First-principles data

cubic PdZn2 (space group Fm-3m)
functional: r²SCAN+SOC
formation energy: -0.23 eV per atom

LaInCu2O4 (space group P-3m1)
functional: HSE06
density: 5.751 g/cm³
mean distance to the nearest neighbour: 1.949 Å
lattice constant a: 3.596 Å
lattice constant c: 11.47 Å
mean distance from the In site to its 6 nearest neighbours: 2.273 Å

tetragonal Co2NiY3 (space group P4/mmm)
functional: mBEEF
magnetic moment: 0.20 μB per atom

monoclinic GeSi5V3 (space group C2)
functional: r²SCAN-L
formation energy: -0.28 eV per atom

CoPd7 (space group Fm-3m)
functional: HSE06
lowest optical phonon at the zone centre (negative if imaginary): 86.29 cm⁻¹

ReO3-type calcium hexafluorozirconate, (001) plane strained biaxially by +2.4%
functional: MACE-MPA-0 (machine-learned potential)
volume: 21.1 Å³ per atom

Hg3MgSe2Te2 (space group R3m)
functional: PET-MAD-S 1.6 (machine-learned potential)
remark: without LO-TO splitting
highest zone-center phonon: 265 cm⁻¹

tetragonal WOF4 (tungsten oxytetrafluoride) (space group I4)
functional: HSE06+BSE
binding energy of the lowest direct exciton: 3.307 eV
energy of the lowest bright exciton: 4.145 eV
refractive index at 589 nm with excitons: 1.769

tetragonal B2CTe (space group I-42d)
functional: r²SCAN
density: 5.804 g/cm³
mean distance to the nearest neighbour: 1.855 Å
lattice constant a: 4.586 Å
lattice constant c: 8.772 Å
mean distance from the Te site to its 4 nearest neighbours: 2.295 Å

tetragonal HgRb2SnTe4 (space group I-42m)
functional: PET-OMAD-S (machine-learned potential)
formation energy: -0.56 eV per atom

orthorhombic Al2BaSe4 (space group Ama2)
functional: HSE06+BSE
refractive index at 589 nm with excitons: 2.508

MgCd2ZnSe4 (space group Pm)
functional: TASK
hole mass (harmonic mean over directions): 0.497 m_e

tetragonal Cu3Fe2 (space group I4/mmm)
functional: r²SCAN
remark: without LO-TO splitting
highest zone-center phonon: 260 cm⁻¹

Ca2Pd2Ag (space group Immm)
functional: optB88-vdW
density of states within about 0.2 eV of the Fermi level: 0.325 states/eV per atom

rhombohedral Cl6K2LaRb (space group R3)
functional: r²SCAN
lowest optical phonon at the zone centre (negative if imaginary): 52.47 cm⁻¹
mean electronic relative permittivity: 2.323
long-wavelength refractive index (mean over directions): 1.524
birefringence (extraordinary less ordinary index): -0.006

orthorhombic MgO3V (space group Cmcm), +1.6% (100) biaxial strain, out-of-plane dimension fixed
functional: r²SCAN
lowest optical phonon at the zone centre (negative if imaginary): 108.2 cm⁻¹

tetragonal B2CIr2La (space group I4/mmm)
functional: WC
formation energy: -0.58 eV per atom

trigonal Ge3SiSn4 (space group P3m1)
functional: LDA
density of states within about 0.2 eV of the Fermi level: 0.043 states/eV per atom

orthorhombic BrH4K5 (space group Immm)
functional: HLE17
remark: doubtful
electron effective mass: 0.75 electron masses

cubic F6RaRb (space group Pm-3), uniaxial strain ∥ [001]: +2%, transverse dimensions constant
functional: PET-MAD-S 1.6 (machine-learned potential)
lowest optical phonon at the zone centre (negative if imaginary): 97.42 cm⁻¹

tetragonal NbNiSi (space group P4/nmm)
functional: r²SCAN
density of states within about 0.2 eV of the Fermi level: 0.785 states/eV per atom
Drude plasma energy (mean over directions): 4.241 eV
Drude plasma energy (in the basal plane): 3.529 eV
Drude plasma energy (along c): 5.391 eV
resistivity times mean free path, ρλ (mean over directions): 10.03 10⁻¹⁶ Ω m²
resistivity times mean free path, ρλ (in the basal plane): 13.75 10⁻¹⁶ Ω m²

cubic Ba2NbO6Ti (space group Fm-3m), at a pressure of 2 GPa
functional: LDA
density of states within about 0.2 eV of the Fermi level: 0.211 states/eV per atom

YAuOS (space group Cmme)
functional: evGW0@PBEsol
calculated smallest direct gap: 0.843 eV

monoclinic Ge3MoSiW (space group Cm), -1% [100] uniaxial strain
functional: MACE-MPA-0 (machine-learned potential)
remark: without LO-TO splitting
highest zone-center phonon: 308 cm⁻¹